Al4 Nb2 Sc1 in I4/mmm; a learned potential, on slabs that it relaxed and DFT didn't; ⟨γ⟩_Wulff (MLIP-relaxed slabs, not DFT-relaxed): 2.11 J/m2; percentage area of the dominant form in the equilibrium habit, from slabs optimised with a machine-learned interatomic potential and not DFT: 22 %; flatness of the Wulff polyhedron based on surface slabs relaxed only with a machine-learned force field: 1.06; equilibrium crystal shape (ECS) elongation from MLFF-relaxed slabs without DFT relaxation: 1; sphericity of the equilibrium crystal shape from slabs relaxed with a machine-learning potential rather than DFT: 0.98